[PBEsol] CrTh2N3 (Immm): net magnetic moment μ = 0.0 μ_B/atom
[r2SCAN+rVV10] LuVBi2 (P-3m1): net magnetic moment μ = 0.1 μ_B/atom
[r2SCAN+U] molybdenum(III) oxide (Pbcn): cell volume per atom = 12 Å³/atom
[r2SCAN] Fr2HgO2 (P42/mnm): shear modulus = 3 GPa, E = 9 GPa
[r2SCAN] GaTaO2 (P21/m): computed E_g = 0.0 eV
[r2SCAN] ThMn2AlGe (I4mm): maximum atomic magnetic moment μ_max = 3.64 μB, J_s = 0.00 T, spin polarization ratio at the Fermi energy (absolute value) = 0.00 %, min(E_non-FM) − E_FM = -48 meV per magnetic atom
[r2SCAN+DMFT on the frontier bands at 600 K, paramagnetic] lithiated spinel LiTiO2, bands: r2scan, kelvin: 600: E_g from paramagnetic frontier-band DMFT = 0.0 eV
[r2SCAN+U] ErNi2ScO5 (P-1): mass density = 7.12 g cm⁻³, E_compound − E_competing phases = 35 meV per atom
[r2SCAN] (116) chalcopyrite BeSiAs2 surface: surface energy γ = 1.1 J m-2
[r2SCAN+DMFT at 600 K with a fixed double counting, paramagnetic] Nb4V3Mn11 (P4/mmm): DMFT-calculated electronic gap of the paramagnet = 0.0 eV, maximum instantaneous local moment along a single axis (DMFT) = 2.98 μB, largest screened local moment along one axis from paramagnetic DMFT = 2.39 μB
[HSE06] Na4Cd2SnSiS8 (P1): computed smallest direct band-gap energy E_g,dir = 3.49 eV
[r2SCAN+rVV10] Mn2Rh2S5 (P63/mmc): cell volume per atom = 17 Å³/atom
[r2SCAN+U] Mg7Mn2V3O12 (P-1): cell volume per atom = 10 Å³/atom
[r2SCAN+rVV10] CuWF8 (P-1): computed E_g = 1.4 eV
[r2SCAN] SrNi2C2 (Cmmm): formation enthalpy = 0.1 eV per atom
[r2SCAN] Sr3IrO5 (Pnnm): cell volume per atom = 15 Å³/atom
[r2SCAN+rVV10] Pb2TiO6 (Pbcn): mass density = 8.32 g cm⁻³, E_compound − E_competing phases = 22 meV per atom
[r2SCAN+rVV10] Zr2As2Te (R-3m): net magnetic moment μ = 0.0 μ_B/atom
[r2SCAN] BaY3InSi2 (P21/c): computed E_g = 0.0 eV
[AFQMC on cohesion (with the RPA's size correction)] wurtzite BeO (P63mc): AFQMC cohesive energy = 6.19 eV per atom, relative correlation contribution to the cohesive energy = 24 % [measured: cohesive energy 281 kcal/mol (atomization energy per formula unit)]
[r2SCAN] Ba3Ir2O9 (P63/mmc): bulk elastic modulus = 82 GPa
[r2SCAN] ReMn (Pmc21): bulk elastic modulus = 210 GPa
[r2SCAN+DMFT at 600 K] Ag2Cu3O6 (P-1), double counting: following, bands: r2scan, kelvin: 600: magnetic-ion contribution to the states at the poorer edge of the DMFT gap (0 if there is no gap or a wide band sets it) = 0.00 %
[LAK] CsRb2Al3Si14 (R-3): net magnetic moment μ = 0.0 μ_B/atom
[r2SCAN] Cr2Mn3H5 (P4/m): formation enthalpy = 0.0 eV per atom
[r2SCAN] FePd5As (P4/mmm): mass density = 10.27 g cm⁻³, E_compound − E_competing phases = -20 meV per atom, cohesion energy = 4.31 eV per atom, DOS(E_F) = 0.26 per eV per atom
[r2SCAN] Os2Si (Pnma): net magnetic moment μ = 0.0 μ_B/atom
[r2SCAN+U] (110) KSrTiOsO6 surface (F-43m): surface energy γ = 1.4 J m-2
[r2SCAN+rVV10] Mg3O2Se (P4/mmm): computed E_g = 2.0 eV
[r2SCAN] Li3Mn4CuP4 (P-42m): maximum atomic magnetic moment μ_max = 3.88 μB, J_s = 0.00 T, min(E_non-FM) − E_FM = -520 meV per magnetic atom
[r2SCAN+U] LiAlMo4O8 (F-43m): net magnetic moment μ = 0.0 μ_B/atom
[r2SCAN] AuGa3O6 (P2/m): mass density = 7.13 g cm⁻³, E_compound − E_competing phases = 104 meV per atom, cohesion energy = 4.40 eV per atom